Computed values

Calculations on Mo2Te3 (C2/m) with rev-vdW-DF2 yield a density of 7.69 g/cc, an energy relative to competing phases of 55 meV atom⁻¹ and an electronic DOS g(E_F) of 0.51 per eV per atom. Calculations on chalcopyrite copper gallium disulfide with r²SCAN+rVV10 yield a density of 4.46 g/cc, an energy relative to competing phases of -67 meV atom⁻¹ and an E_coh of 4.04 eV atom⁻¹. In the lab, CuGaS2 (I-42d) shows a density of 4.35 g/cm³ (gallite, calculated from X-ray cell). With r2SCAN meta-GGA, we obtain for the ordered Ni2Sn0.5Ge0.5 (103) surface (Pmn2_1, no. 31) (nonmagnetic calculation) a surface energy γ of 1.3 J/m2. With r²SCAN+rVV10, we obtain for CsHf2Ti4GaSi9Te2 (P-4m2, no. 115) a total magnetic moment per atom of 0.0 μ_B/atom. Calculations on Tl2Pb2Te3 (R-3m, no. 166) with r2SCAN meta-GGA yield a bulk elastic modulus of 26 GPa. Calculations on ordered NaCuMg0.5Zn0.5Te2 (Pm, no. 6) with r2SCAN meta-GGA yield a volume of 26 Å^3/atom. Calculations on Li5TiP3 (Imm2, no. 44) with HSE06 hybrid DFT yield a calculated minimum direct energy gap of 2.38 eV, a density of 1.96 g/cc and an energy relative to competing phases of 10 meV atom⁻¹. With HSE06, as a correction to r²SCAN, we obtain for the ZnHfTa2O8 (101) surface (P2, no. 3) (remark: a learned potential puts a cut that couldn't be used 0.22 J/m² lower) an E_vac − E_C (HSE06) of 3.04 eV and a HSE06 ionisation potential (IP) of 8.52 eV.